{"formula": "Hf3SSe5", "sg": "P3m1", "case": "neutral S on the Se site (SSe) (site 3 of 5), 36-atom simulation cell, with respect to the elemental phases", "xc": "PBE+D3(BJ)", "energy of formation [eV]": -0.56}